When PH3(ads) on clean Ru(0001) (coverage 0.99 per nm², intact) is calculated with r²SCAN+rVV10 (remark: this method missed its lab check; at best metastable, as a reacted form is lower in r2SCAN+rVV10), the adsorption energy (negative if bound) is -1.85 eV.
We ran r²SCAN on HSE06 geometries on a vacancy–vacancy defect pair (Va_C–Va_Si) in zinc blende silicon carbide (3C polytype, charge 0, spin 1, about C3v symmetry, nucleus: C with 3 Si at 1.83 Å, with the most spin, mean of 3 alike) and found that its net spin within the atom's Voronoi cell is 0.527 electrons.